Nb3B4 [Immm] / r²SCAN / mean interband ε2 from 800 to 2500 nm 33
Ba8Sr2Ag [C2/m] / r²SCAN / elastic constant (C11) 20.5 GPa / elastic constant (C12) 5.5 GPa / elastic constant (C13) 4.8 GPa / elastic constant (C22) 17.4 GPa / elastic constant (C23) 6.2 GPa / elastic constant (C33) 16.0 GPa